## dolomite-type SrSn(BO3)2 (R-3)
DFT-r2SCAN results
field gradient Vzz (Sr): -5.33 ×10²¹ V/m²
field gradient's asymmetry (Sr): 0.00
quadrupole coupling size (Sr): 39.3 MHz
highest NQR line (Sr): 6.55 MHz
field gradient Vzz (Sn): 0.061 ×10²¹ V/m²
field gradient's asymmetry (Sn): 0.00

## LiMg6ScO8 (P4/mmm)
DFT-r2SCAN results
field gradient Vzz (Li): 0.013 ×10²¹ V/m²
field gradient's asymmetry (Li): 0.00
quadrupole coupling size (Li): 0.012 MHz
highest NQR line (Li): 0.006 MHz
field gradient Vzz (Sc): 1.53 ×10²¹ V/m²
field gradient's asymmetry (Sc): 0.00

## YAgTe2 (yttrium silver telluride) (#14)
r2SCAN+rVV10 results
field gradient Vzz (Ag): -4.70 ×10²¹ V/m²
field gradient's asymmetry (Ag): 0.32
field gradient Vzz (Y): 3.81 ×10²¹ V/m²
field gradient's asymmetry (Y): 0.47

## BrO4WY (#12)
DFT-r2SCAN results
field gradient Vzz (Y): 4.31 ×10²¹ V/m²
field gradient's asymmetry (Y): 0.60
field gradient Vzz (W): 18.6 ×10²¹ V/m²
field gradient's asymmetry (W): 0.27
field gradient Vzz (Br): 9.33 ×10²¹ V/m²
field gradient's asymmetry (Br): 0.36

## Sc5Ni4Zn (P4/mmm)
DFT-r2SCAN results
field gradient Vzz (Zn): -0.47 ×10²¹ V/m²
field gradient's asymmetry (Zn): 0.00
quadrupole coupling size (Zn): 1.39 MHz
highest NQR line (Zn): 0.418 MHz

## RbOH·3H2O (#14)
r2SCAN+rVV10 results
field gradient Vzz (Rb): 2.68 ×10²¹ V/m²
field gradient's asymmetry (Rb): 0.83
quadrupole coupling size (Rb): 8.66 MHz
highest NQR line (Rb): 4.80 MHz

## Sr3Mg2In4 intermetallic (#12)
DFT-r2SCAN results
field gradient Vzz (Mg): 1.10 ×10²¹ V/m²
field gradient's asymmetry (Mg): 0.54
quadrupole coupling size (Mg): 5.29 MHz
highest NQR line (Mg): 1.51 MHz

## La2MgPt2Zn3 (Cm)
DFT-r2SCAN results
field gradient Vzz (Mg): 0.91 ×10²¹ V/m²
field gradient's asymmetry (Mg): 0.94
quadrupole coupling size (Mg): 4.40 MHz
highest NQR line (Mg): 1.18 MHz